First-principles data

- the gas-phase dissociative electron attachment e⁻ + GaHBr → GaH⁻ + Br: ωB97M-V//ωB97X-D3(BJ) (remark: not checked against measurements) reaction threshold energy from thermochemistry at 0 K 2.18 eV